Within DFT-PBE, orthorhombic Ge4 Ti2 V1 Zr1 (Pmmm, #47) is found to have a mean atomic volume of 16.7 A^3/atom.